DFT results

Within r²SCAN+U+rVV10 shifted to the HSE06 gap, rhombohedral LiTl₂MoCl₆ (space group R3̄m) is found to have a refractive index for 589 nm light polarised normal to the c axis of 2.14 and an index of refraction for c-polarized light (589 nm) of 2.12.
Within r²SCAN shifted to the HSE06 gap, monoclinic KSO₂Cl (space group P2₁) is found to have a n(589 nm) at 31° from the a axis of 1.54, a 589 nm refractive index for polarization 11° off the c-axis of 1.74 and a refractive index along the b axis at 589 nm of 1.80.
Within r²SCAN+rVV10 shifted to the HSE06 gap, Tl3AsSe3 (space group R3m) is found to have a refractive index for 589 nm light polarised normal to the c axis of 3.93 and an index of refraction for c-polarized light (589 nm) of 3.90. In the lab, it shows a refractive index of 3.331 (at 11000 nm, in the basal plane) and a refractive index of 3.227 (at 2056 nm, along c, 300 K).
Within r²SCAN+rVV10 shifted to the HSE06 gap, triclinic C₁₀H₁₃N₂O₇Re (space group P1̄) is found to have a RI at 589 nm (vibration direction 25° from b) of 1.77, a n(589 nm) at 34° from the a axis of 1.84 and a 589 nm refractive index for polarization 52° off the c-axis of 1.86.
Within r²SCAN shifted to the HSE06 gap, tetragonal MgZn₂MoN₄ (space group I4̄2m) is found to have a refractive index for 589 nm light polarised normal to the c axis of 2.61 and an index of refraction for c-polarized light (589 nm) of 2.75.
triclinic C₁₁H₁₁Br₂NO₅ (space group P1̄) was studied in r²SCAN+rVV10 shifted to the HSE06 gap, where its n(589 nm) at 44° from the a axis equals 1.72, its n(589 nm) at 51° from the a axis equals 1.79 and its 589 nm refractive index for polarization 6° off the c-axis equals 1.84.
Within r²SCAN+rVV10 shifted to the HSE06 gap, monoclinic Cs₂RbAcCl₆ (space group C2/m) is found to have a refractive index along the b axis at 589 nm of 1.61, a 589 nm index of refraction with vibration direction approximately normal to (100) of 1.61 and a 589 nm refractive index for polarization 7° off the c-axis of 1.62.
RbCdGaF6 (space group Imma) was studied in r²SCAN shifted to the HSE06 gap, where its refractive index n along [100] at λ = 589 nm equals 1.47, its refractive index along the b axis at 589 nm equals 1.47 and its index of refraction for c-polarized light (589 nm) equals 1.46.